Simulation summary

nitrogen incorporated in place of oxygen in an amorphous Ga-Zn-O network (Ga-to-Zn ratio of 5 to 1), relative to half a molecule each of N2 and O2, electron chemical potential at the CBM, O site with original nearest neighbours Ga at 1.84, 1.86 Å and Zn at 2.03 Å by DD-PBE0 (remark: a learned potential made the glass; not checked against measurements, and a related check on crystals missed; one site in one model) -> formation energy in charge state +1 7.01 eV, formation energy in charge state -1 2.41 eV
Ni(CO)3 + CH4 → NiH(CH3)(CO)3 (gas phase, oxidative addition) by r2SCAN-D4//ωB97X-D3(BJ) (remark: the same calculation in ωB97M-V missed its lab check on activation energies; a far lower saddle may exist) -> Δ‡H at 298 K (singlet PES, referenced to separated reactants) 197.8 kJ mol⁻¹
a-In-Zn-O (In:Zn = 1:5) containing an H_i defect, averaged across sites, EF at the CBM, relative to half the H2 energy by DD-PBE0 (remark: a learned potential made the glass; not checked against measurements) -> formation energy in charge state +1 -0.55 eV, defect formation energy for q = -1, with only the hydride counted at q = -1 0.79 eV
dangling bond on nitrogen bridging two silicon atoms, with hydrogen introduced, near the interface of a Si4O5N2 film on (001)-oriented Si, 4.5 Å into the a-Si4O5N2 from interface 2 by DFT (r2SCAN) (remark: one site in one model; shallow levels aren't counted; a lower structure may be missing) -> stable defect charge state q from VBM to CBM of Si 0.00 e